cubic NiSrBaSbO<sub>6</sub> (F-43m), in the unit cell of BaSrNiBiO<sub>6</sub> / DFT-r2SCAN (remark: doubtful) / density of states within about 0.2 eV of the Fermi energy 0.161 states/eV per atom
cubic InZr<sub>3</sub>N<sub>4</sub> (Pm-3m) / DFT-PBE / density of states within about 0.2 eV of the Fermi energy 0.300 states/eV per atom